DFT results

With r2SCAN ΔSCF on r2SCAN+rVV10 geometries, we obtain for a C atom (in a molecule with no bond to the surface; bonded to 3 H and C) of intact adsorbed acetic acid on (101) surface of α-cristobalite SiO2 bearing 2.4 trimethylsiloxy and 2.4 OH groups per square nanometer (adsorbed at an areal density of 0.61/nm²) (remark: its lab check passed, but had no case like this; one of several forms of this termination; at best metastable, as a reacted form is lower) a core-level C 1s binding energy (from the vacuum level of the adsorbate-free surface, calibrated to one measured line) of 290.59 eV.